Sn(NMe2)4 adsorbed on bare Pt(111) (coverage 0.94 per nm², intact) was studied in r²SCAN+rVV10 (remark: partly dissociated, with a bond stretched by over 18%), where its shortest bond from adsorbate Sn to surface Pt equals 2.71 Å, its shortest bond from adsorbate N to surface Pt equals 2.08 Å, its largest change in Sn-N bond length on adsorption equals 0.372 Å and its largest change in C-N bond length on adsorption equals 0.013 Å.